HSE gives substitutional oxygen (O_{Te}) in trigonal Te a distance from the O atom to its nearest neighbour, Te (charge 0) of 2.01 Å, a displacement of the O atom from the lattice site (charge 0) of 1.01 Å, a distance from the O atom to its nearest neighbour, Te (charge -2) of 1.89 Å and a displacement of the O atom from the lattice site (charge -2) of 1.20 Å. PBEsol ΔSCF on HSE06 geometries gives a Si atom (bonded to 3 O at 1.70 to 1.74 Å; 1.7 Å from the defect's centre; 1.7 Å into the amorphous SiO2 from the interface) at an O vacancy (charge -1; spin moment 1 μB; 2.7 Å into the amorphous SiO2 from the interface) in a stack of Si3N4 capped with SiO2 (remark: atoms' shifts narrowly missed their lab check; one small model of the interface; the mean of any spin-split line; the frozen core made Si's shifts 12% too large in test molecules; includes this model's interface dipole) a core-level Si 2p binding-energy shift (relative to the mean line inside the amorphous Si3N4 without the defect) of -1.28 eV. scalar-relativistic PBE0 gives a free pair of neutral selenium and niobium atoms (lowest state found, head-on (180° c.m. scattering), c.m. energies) (remark: not checked against measurements) a distance of closest approach (at 1000 eV) of 0.624 Å and a distance of closest approach (at 3000 eV) of 0.4478 Å. RPBE//rev-vdW-DF2 gives the surface reaction Mo(PF3)2_ads → Mo(PF3)_ads + PF3_ads over Mo(110) (remark: this method puts whole depositions too far uphill) a reaction energy (each species adsorbed separately) of 0.34 eV. r2SCAN+rVV10 gives NaCl-type Al0.67Sc0.33N with La substituting 2.08% of the cations (no applied stress, one SQS realization with cell contents Al31Sc16LaN48) a mean Bader charge of Al of 2.52 e, a mean Bader charge of Sc of 1.89 e, a mean Bader charge of La of 1.73 e and a mean Bader charge of N of -2.29 e. ωB97M-V//r2SCAN+rVV10 gives the etch step *OH + *OH → *O + H2O(g) (H2O forming from OH and a neighbouring OH; once the site has reacted with 2 HBr) on bare amorphous HfO2 surface (A = 1.19 nm² per surface cell) (remark: not checked against measurements; one patch of a glass that a learned potential made; the initial surface may have a lower form) an activation barrier of 1.47 eV, a reverse barrier (from the adsorbed products) of 0.84 eV and an overall barrier (largest rise from any state to a later one, desorption included) of 1.78 eV. r2SCAN+rVV10 predicts that (B, Lu)-codoped w-AlN with B on 8.33% and Lu on 8.33% of cation sites (zero external stress, single Al40B4Lu4N48 SQS cell, concerted ferroelectric switching via layered hexagonal geometry) has a mean travel of the anions relative to the cations of 1.162 Å and an effective charge of an anion over its travel of -2.97 e. HSE06-D3(BJ)//r2SCAN+rVV10 gives the reaction O-H* + O-Hf(OH)3* → (O)2Hf(OH)2* + H2O (condensation; following O-H* + HfCl4 → O-HfCl3* + HCl and then O-HfCl3* + H2O → O-HfCl2(OH)* + HCl and then O-HfCl2(OH)* + H2O → O-HfCl(OH)2* + HCl and then O-HfCl(OH)2* + H2O → O-Hf(OH)3* + HCl; the grafted Hf is bonded to one O and one OH of the surface) on amorphous SiO2 surface with an OH density of 4.1 nm⁻² (lateral cell area of 1.45 nm²) (remark: not checked against measurements; may be largely strain; one patch of a glass that a learned potential made) an activation barrier of 0.48 eV, a reverse barrier (from the adsorbed products) of 0.46 eV and an overall barrier (largest rise from any state to a later one, desorption included) of 0.48 eV. r2SCAN on r2SCAN+rVV10 geometries gives a Cl atom (in Cl2Si; bonded to Si; one of 2 alike) of reacted SiCl4 (split into Cl2Si (on Co) and 2 × Cl (on Co)) on bare (0001)-oriented cobalt surface (θ = 1.19 nm⁻²) (remark: other products may be lower) a Bader charge of Cl (ground state) of -0.73 e, a Bader charge of Cl (with the core hole, counting its charge) of -0.07 e and an adsorbate's gain of Bader electrons with the core hole (which overstates the charge transfer) of 0.82. HSE06 ΔSCF on r2SCAN+rVV10 geometries predicts that a Ru atom (in C7H9Ru; bonded to 5 C, and to 3 O of the surface) of the adsorbed product of the step O-H* + Ru(EtCp)2 → O-Ru(EtCp)* + EtCpH on hydroxylated α-Al2O3(0001) slab carrying 15.3 bridging OH groups per square nanometer of surface (θ = 0.73 nm⁻²) (remark: not checked against measurements; the product may have lower forms; less sure for a transition metal in a compound) has a core-level Ru 3d5/2 binding-energy shift (relative to Ru bonded to 10 C in gaseous Ru(EtCp)2) of -1.04 eV. ωB97M-V without VV10//ωB97X-D3(BJ) gives gaseous PtF2 (name: platinum difluoride) a dipole moment of 0.00 D. PBE0-D3(BJ)/SMD//B3LYP-D4 gives H3O⁺-assisted hydrolytic Si–C bond rupture in aqueous medium (Si(OH)3-CH2SiH3 cluster for SiC or SiCO) (dissociative reaction path, 1 M etchant, 2 added explicit waters) (remark: this method missed its lab check; no saddle was found, so a constrained structure stands in for it; probably too high, as the hydronium must stay beside the bond) a Gibbs energy of the second transition state relative to the separated reactants (Si-C breaks, 25 °C) of 132.5 kJ/mol. r2SCAN+rVV10//rev-vdW-DF2 gives the reaction Al(CH3)* + H* → Al* + CH4* on Al/Ir-terminated IrAl(110) (remark: this method puts whole depositions too far uphill) a reaction energy (each species adsorbed separately) of 1.11 eV. rev-vdW-DF2 predicts that Ti(CH3C(CH2)CH3)Cl3 adsorbed on Al-terminated γ-TiAl(110) (remark: some starts fell apart, so it may be short-lived) has a longest Ti-Cl bond length within the adsorbate of 2.52 Å. RPBE on r2SCAN geometries predicts that gold replacing silicon (Au_{Si}) in MoSi2 (#139) (rich conditions defined by equilibrium with the elemental solids or by vacancy formation energies falling to zero, other intermetallic or compound phases disregarded) (remark: not checked against measurements; may not be converged with the cell's size) has a solution energy (Mo-rich, Au from bulk Au) of 1.91 eV and a solution energy (Si-rich, Au from bulk Au) of 2.60 eV. PBE0-D3(BJ)//ωB97X-D3(BJ) gives the gas-phase ion-pair formation e⁻ + ZrMeF → ZrF⁺ + CH3⁻ + e⁻ (remark: not checked against measurements; a ground state's spin is unsure) a thermochemical threshold energy at 0 K of 9.80 eV.